Computed values

Mn in the Σ11 (332) symmetric grain boundary with a [1-10] tilt axis in bcc Mo, substituting for Mo, 1.07 solute atoms per nm² by r2SCAN + Landauer transport (remark: this method missed its lab check on pure metals' clean boundaries; what a magnetic solute adds depends strongly on the functional; the functionals differ on the solute's moment; may not be converged) -> specific resistance of one spin channel alone (spin up) 1.72 fΩ m², specific resistance of one spin channel alone (spin down) 1.75 fΩ m²